LDA (VWN)+SOC gives tetragonal TiPt₆Pd intermetallic [P4/mmm] a D(E) averaged from about 0.2 eV below to about 0.2 eV above E_F of 0.970 states/eV per atom. DFT-PBEsol gives rhombohedral YCuSe₂ (yttrium copper selenide) [R3̄m] a lowest zone-center optical phonon frequency (negative if imaginary) of 53.96 cm-1, an ε_∞ (isotropic average) of 6.534, a static refractive index n(0) averaged over directions of 2.556 and a linear birefringence (e-ray index minus o-ray index) of 0.172. DFT-PBEsol gives CsKRb2Mg4As4 [I4mm] (remark: without LO-TO splitting) a highest phonon wavenumber at q = 0 (without LO–TO splitting) of 305 cm-1. DFT-r2SCAN gives rhombohedral K₃RbZnAs₂ (potassium rubidium zinc arsenide) [R3m] a lowest zone-center optical phonon frequency (negative if imaginary) of 36.96 cm-1.